Simulation summary

According to PBEsol on HSE06 geometries, the model's 2 O atoms bonded to three Zn and one Ga in the amorphous InGaZnO4 in a stack of amorphous InGaZnO4 with an amorphous SiO2 overlayer (remark: atoms' shifts narrowly missed their lab check; one small model of the interface) has an average initial-state oxygen 1s core-level binding energy shift with respect to the mean line position within the amorphous InGaZnO4 of 0.28 eV, a minimum O 1s binding-energy shift in the initial-state approximation, referenced to the mean line inside the amorphous InGaZnO4 layer of 0.15 eV and a highest initial-state contribution to the oxygen 1s binding-energy shift relative to the mean line inside the a-InGaZnO4 of 0.42 eV.
According to r²SCAN, the 11 non-hydroxyl O atoms (those within 4 Å of the defect) at interstitial H (charge -1; as a hydroxyl; nearest metals Zn at 2.4 Å, Zn at 2.4 Å, In at 2.5 Å, Ga at 2.6 Å and In at 2.6 Å) in a-InGaZnO4 cooled at a rate of 270 × 10¹² K/s (remark: not checked against measurements; a learned potential made the glass; metals trap two of the electrons, and in HSE06 such forms are almost never as stable as charge +1; without the cell's charged background, about 0.2 eV higher per unit of positive charge) has an average initial-state O 1s core-level binding energy shift relative to the same atoms in the defect-free structure of -0.04 eV.
According to r²SCAN, the 12 O atoms (those within 4 Å of the defect) at an O vacancy (charge +2; the missing O was bonded to 1 In and 2 Zn; nearest metals Zn at 2.2 Å, Zn at 2.3 Å, In at 2.4 Å, Zn at 3.1 Å and In at 3.1 Å) in amorphous oxide with a metal composition of In:Ga:Zn = 2:1:3 (remark: not checked against measurements; a learned potential made the glass; without the cell's charged background, about 0.2 eV higher per unit of positive charge) has an average initial-state O 1s core-level binding energy shift relative to the same atoms in the defect-free structure of 0.23 eV.
At the PBEsol on HSE06 geometries level, the model's 6 O atoms bonded to two In and two Zn in the amorphous InGaZn4O7 in a stack of amorphous InGaZn4O7 with an amorphous Al2O3 overlayer (remark: atoms' shifts narrowly missed their lab check; one small model of the interface) shows an average initial-state oxygen 1s core-level binding energy shift with respect to the mean line position within the amorphous InGaZn4O7 of 0.18 eV, a minimum O 1s binding-energy shift in the initial-state approximation, referenced to the mean line inside the amorphous InGaZn4O7 layer of -0.47 eV and a highest initial-state contribution to the oxygen 1s binding-energy shift relative to the mean line inside the a-InGaZn4O7 of 0.59 eV.
At the PBEsol on HSE06 geometries level, the model's 4 O atoms bonded to two Al, one Hf and one Zr in the orthorhombic Hf0.5Zr0.5O2 in a stack of o-Hf0.5Zr0.5O2(100) on a-Al2O3 (remark: atoms' shifts narrowly missed their lab check; one small model of the interface; the alloy is an ordered stand-in) shows a mean initial-state O 1s binding-energy shift (relative to the mean line inside the orthorhombic Hf0.5Zr0.5O2) of -0.06 eV, a lowest initial-state O 1s binding-energy shift (relative to the mean line inside the orthorhombic Hf0.5Zr0.5O2) of -0.15 eV and a highest initial-state O 1s binding-energy shift (relative to the mean line inside the orthorhombic Hf0.5Zr0.5O2) of -0.02 eV.
According to r²SCAN, the 12 O atoms (those within 4 Å of the defect) at an O vacancy holding one H (charge +1; as H on metal; the missing O was bonded to 3 Ga and 1 Zn; nearest metals Ga at 1.8 Å, Ga at 2.2 Å, Ga at 2.3 Å, Zn at 2.3 Å and Ga at 2.9 Å) in amorphous In-Ga-Zn oxide (In:Ga:Zn = 1:3:2) (remark: not checked against measurements; a learned potential made the glass; without the cell's charged background, about 0.2 eV higher per unit of positive charge) has an average initial-state O 1s core-level binding energy shift relative to the same atoms in the defect-free structure of 0.23 eV.
According to r²SCAN, the 13 O atoms (those within 4 Å of the defect) at an O vacancy (charge +2; the missing O was bonded to 4 In; nearest metals In at 2.1 Å, In at 2.3 Å, In at 2.7 Å, In at 2.9 Å and In at 3.2 Å) in amorphous oxide with a metal composition of In:Ga:Zn = 10:1:1 (remark: not checked against measurements; a learned potential made the glass; without the cell's charged background, about 0.2 eV higher per unit of positive charge) has an average initial-state O 1s core-level binding energy shift relative to the same atoms in the defect-free structure of 0.07 eV.
According to r²SCAN, the 18 O atoms (those within 4 Å of the defect) at an O vacancy holding one H (charge -1; as H on metal; the missing O was bonded to 2 In and 1 Ga; nearest metals Ga at 1.5 Å, In at 1.7 Å, In at 2.3 Å, Ga at 3.8 Å and In at 3.9 Å) in amorphous oxide with a metal composition of In:Ga:Zn = 2:1:1 (remark: not checked against measurements; a learned potential made the glass; metals trap two of the electrons, and in HSE06 such forms are almost never as stable as charge +1; without the cell's charged background, about 0.2 eV higher per unit of positive charge) has an average initial-state O 1s core-level binding energy shift relative to the same atoms in the defect-free structure of -0.09 eV.